Computed values

RPBE predicts that the (103) surface of ThCu2Si2 (I4/mmm) has an adsorption energy of OH by RPBE of -1.05 eV, an adsorption energy of Cl by RPBE of -1.48 eV and an adsorption energy of Cl less that of OH by RPBE of -0.43 eV.
RPBE gives the (110) facet of YPt2Zn9 (I41/amd) an adsorption energy of OH by RPBE of -1.29 eV, an adsorption energy of Cl by RPBE of -1.86 eV and an adsorption energy of Cl less that of OH by RPBE of -0.569 eV.